First-principles data

Crystal  Method  d<sub>reactant</sub>(Ti-Br), leaving ligand [Å]  Total Wiberg-Mayer bond order to the leaving ligand  k<sub>rel</sub> (relaxed force constant) of the bond undergoing dissociation [N/m]  Total Bader charge of the departing ligand in the reactant complex [e]  Electronic dissociation energy with fragments kept at their geometries in the reactant [kJ/mol]
the gas-phase reaction TiBr(NMe2)3 → Ti(NMe2)3 + Br  PBE0-D3(BJ)  2.431  0.74  154  -0.68  462